First-principles data

Experiment gives C (diamond, Fd-3m) a highest zone-centre phonon of 1332 cm⁻¹ (single crystal, Raman). We ran rev-vdW-DF2 on rhombohedral graphite (carbon) (space group R3̄m) (remark: without LO-TO splitting) and found that its top zone-centre optical mode is 1558 cm⁻¹.

When rhombohedral ordered GeTe₀.₅Se₀.₅ (space group R3m) is calculated with DFT-PBEsol (remark: without LO-TO splitting), the top zone-centre optical mode is 186 cm⁻¹.

When rhombohedral NaSbSSe (space group R3m) is calculated with PET-OMat-S (machine-learned potential) (remark: without LO-TO splitting), the top zone-centre optical mode is 222 cm⁻¹.

When orthorhombic YSc₂In₂N₅ (space group Immm) is calculated with DFT-PBEsol (remark: without LO-TO splitting), the top zone-centre optical mode is 606 cm⁻¹.

We ran DFT-PBEsol on NaLiY2Se4 (space group C2/m) (remark: without LO-TO splitting) and found that its top zone-centre optical mode is 240 cm⁻¹.

We ran MACE-MPA-0 (machine-learned potential) on monoclinic KAgSiO₃ (space group C2/c) (remark: without LO-TO splitting) and found that its top zone-centre optical mode is 955 cm⁻¹.

We ran PET-MAD-S 1.6 (machine-learned potential) on trigonal TaNbC (space group P3m1) (remark: without LO-TO splitting) and found that its top zone-centre optical mode is 603 cm⁻¹.

We ran MACE-MPA-0 (machine-learned potential) on tetragonal AgCuAl (space group I4mm) (remark: without LO-TO splitting) and found that its top zone-centre optical mode is 230 cm⁻¹.

When rhombohedral Ag₂Cu₃Cl₄Br (space group R3m) is calculated with PET-OMat-S (machine-learned potential) (remark: without LO-TO splitting), the top zone-centre optical mode is 250 cm⁻¹.

When WMoSi4 (space group C2/m) is calculated with PET-OMat-S (machine-learned potential) (remark: without LO-TO splitting), the top zone-centre optical mode is 428 cm⁻¹.

We ran DFT-PBEsol on W2CSi (space group P-6m2) (remark: without LO-TO splitting) and found that its top zone-centre optical mode is 622 cm⁻¹.

When monoclinic CaLaCu₄Ge₄ (space group C2/m) is calculated with DFT-PBE (remark: without LO-TO splitting), the top zone-centre optical mode is 225 cm⁻¹.

When monoclinic ordered W₀.₇₅Mo₀.₂₅S₁.₇₅Te₀.₂₅ (space group Cm) is calculated with PET-OMAD-S+D3(BJ) (machine-learned potential) (remark: without LO-TO splitting), the top zone-centre optical mode is 442 cm⁻¹.

We ran MEAM (force field) on FePd (space group R-3m) (remark: without LO-TO splitting) and found that its top zone-centre optical mode is 172 cm⁻¹.

We ran MACE-MPA-0 (machine-learned potential) on monoclinic W₂Mo₅ (space group C2/m) (remark: without LO-TO splitting) and found that its top zone-centre optical mode is 249 cm⁻¹.

When monoclinic Pt₅PdSi₃ (space group C2) is calculated with DFT-PBE (remark: without LO-TO splitting), the top zone-centre optical mode is 340 cm⁻¹.

When rhombohedral VGe₂Sb (space group R3m) is calculated with DFT-PBEsol (remark: without LO-TO splitting), the top zone-centre optical mode is 259 cm⁻¹.

When rhombohedral BiSbSeTe₂ (space group R3m) is calculated with SevenNet-0+D3(BJ) (machine-learned potential) (remark: without LO-TO splitting), the top zone-centre optical mode is 163 cm⁻¹.

We ran DFT-PBEsol on tetragonal Mn₂CdSi (space group P4/mmm) (remark: without LO-TO splitting) and found that its top zone-centre optical mode is 379 cm⁻¹.

We ran MACE-MPA-0 (machine-learned potential) on VWSi4 (space group C2/m) (remark: without LO-TO splitting) and found that its top zone-centre optical mode is 380 cm⁻¹.

When monoclinic ordered Zr₀.₅Ti₀.₅PCl (space group Pm) is calculated with MACE-MPA-0+D3(BJ) (machine-learned potential) (remark: without LO-TO splitting), the top zone-centre optical mode is 330 cm⁻¹.

When orthorhombic CoNiB₂ (space group Amm2) is calculated with PET-OMat-S (machine-learned potential) (remark: without LO-TO splitting), the top zone-centre optical mode is 723 cm⁻¹.

When monoclinic Bi₂Sb₄Se₃Te₆ (space group C2/m) is calculated with PET-OMat-S+D3(BJ) (machine-learned potential) (remark: without LO-TO splitting), the top zone-centre optical mode is 171 cm⁻¹.

When orthorhombic Ti₂CuAl (space group Pmmm) is calculated with SevenNet-l3i5 (machine-learned potential) (remark: without LO-TO splitting), the top zone-centre optical mode is 353 cm⁻¹.